Calculated properties

When interstitial H near the interface of nitrided SiO2 on Si0.75Ge0.25(110) strained to Si (0.5 Å from interface 1 in a-SiO2, bonded to 1 N for q = +1 and to 1 Si for q = -1) is calculated with HISS (remark: one site in one model; one charge is only metastable; the H stays a proton, with its electrons on the stack's own atoms; the same calculation in HSE06 missed its lab check), the transition level above valence band of Si0.75Ge0.25 (+1/0) is 1.59 eV. When N on Si's site near the interface of pseudomorphic Si0.75Ge0.25 on Si(001) (located in Si0.75Ge0.25, interface 1 at a distance of 7.9 Å) is calculated with TASK (remark: one site in one model; the same calculation in HSE06 missed its lab check), the transition level above valence band of Si0.75Ge0.25 (0/-1) is 0.48 eV. We ran DFT-r2SCAN on interstitial Ge near the interface of HfO2/SiO2 on Si0.75Ge0.25(001) strained to Si (7.0 Å into the Si0.75Ge0.25 from interface 4, the lower (001) face of Si0.75Ge0.25 against SiO2, bonded to 2 Ge + 4 Si at charge +2, bonded to 3 Si at charge -2) (remark: one site in one model; one charge is only metastable; the same calculation in HSE06 missed its lab check) and found that its transition level above valence band of Si0.75Ge0.25 (+1/0) is -0.03 eV and its transition level above valence band of Si0.75Ge0.25 (0/-1) is 0.62 eV.